DFT results

[RPBE//rev-vdW-DF2] reaction SiH2I2* → SiH2I* + I* on Si-terminated NbSi2(10-12) precovered with 3.9 N(CH3)2 per nm², A = 1.53 nm² (remark: the layer rearranges into a higher form than its reference, and a lower one may exist; any barrier to entering the layer is left out; only an estimate, as no saddle converged): energy of the activated complex relative to the reactant in the gas phase = 2.52 eV
[rev-vdW-DF2] elementary step HI* → H* + I* on the Si-terminated TaSi2(10-12) surface bearing 6.5 pre-adsorbed I per nm², A = 1.53 nm² (remark: this method missed its lab check on clean surfaces' barriers; the barrier may be too high, as the path starts above the reactants' lowest state; the layer rearranges into a higher form than its reference, and a lower one may exist; the search may have missed a lower arrangement of the layer): energy of the activated complex relative to the reactant in the gas phase = 0.76 eV, transition-state destabilisation relative to the clean surface, both energies referenced to the gas (positive = less stable) = 1.05 eV